Calculated properties

compound & symmetry & theory & result \\
\hline
CsNaTcF6 & P-31c & DFT (r2SCAN) & heat of formation -2.81 eV per atom \\
Au6ZnSn & C2/m & DFT (r2SCAN) & real part of the dielectric function at 633 nm -16; imaginary relative permittivity (2nk) at 633 nm 13 \\
C5H6N4O3 & P21/c & r2SCAN+rVV10 & shortest H–N bond length 1.02 Å; shortest C–H bond length 1.08 Å; shortest C–O bond length 1.23 Å; shortest O–N bond length 1.26 Å; shortest C–N bond length 1.31 Å \\
La3Al2Si2 & Immm & DFT (r2SCAN) & 3p-projected electron count per Si site in the occupied bands 3.0; mean energy of the filled silicon 3p states measured from the Fermi level -2.25 eV \\
AmVO4 & Fddd & r2SCAN shifted to the HSE06 gap & refractive index for 589 nm light polarised parallel to the a-axis 2.23; refractive index along the b axis at 589 nm 2.07; n_c(589 nm) 2.08 \\
La2CoCuAu & Cmcm & DFT (r2SCAN) & La magnetic moment -0.07 μB; Co magnetic moment 1.49 μB \\
Ti2TaCo3 & P4/mmm & DFT (r2SCAN) & real part of the dielectric function at 633 nm 12; imaginary relative permittivity (2nk) at 633 nm 19 \\
SrRhZnGe2 & I-4m2 & DFT (r2SCAN) & absolute value of eQV_zz/h at the zinc nucleus 2.09 MHz; position of the highest-frequency peak in the zinc NQR spectrum 0.626 MHz; Ge-site V_zz 7.64 ×10²¹ V/m²; EFG asymmetry parameter η at the Ge site 0.62; absolute value of eQV_zz/h at the germanium nucleus 36.2 MHz; position of the highest-frequency peak in the germanium NQR spectrum 5.84 MHz \\
Ba2SeICl & P3m1 & r2SCAN+rVV10 & calculated lowest direct energy gap with spin–orbit effects 3.43 eV \\
Hf10Ga6C & P-31m & DFT (r2SCAN) & shear modulus 83.1 GPa; Young's modulus E 207 GPa; Poisson's ratio σ 0.24; ρ 11.8 g/cc; K 133 GPa; A^U 0.15 \\
Cs3CuHg2F9 & C2/m & DFT (r2SCAN) & magnetization M 0.00 μB per atom \\
Sr2Sc4As3O2 & I4/mmm & DFT (r2SCAN) & maximum ρλ over the transport axes 261 ×10⁻¹⁶ Ω m² \\
YbBi2 & Cmcm & r2SCAN+rVV10 & shear modulus 21.1 GPa; Young's modulus E 55.4 GPa; Poisson's ratio σ 0.31; ρ 11.2 g/cc; K 48.5 GPa; A^U 0.71 \\
BaLaAgS3 & C2/m & hybrid DFT (HSE06) & calculated bandgap 2.03 eV \\
BaIrGa4 & Pmma & DFT (r2SCAN) & color coordinate L* 76; CIELAB a* -2; colour coordinate b* 2; metric chroma C*_ab 3 \\
Mg7(HAsO4)4(AsO4)2 & P-1 & DFT (r2SCAN) & m*_h (21° off [101]) 2.2 m_e; effective hole mass m_h parallel to [10−1] 4.6 m_e \\